crystal	symmetry	case	theory	energy difference ΔE with respect to the I41md phase [meV/atom]
niobium phosphide NbP	P63/mmc	initially wurtzite	PET-MAD-S 1.6 (machine-learned potential)	462.4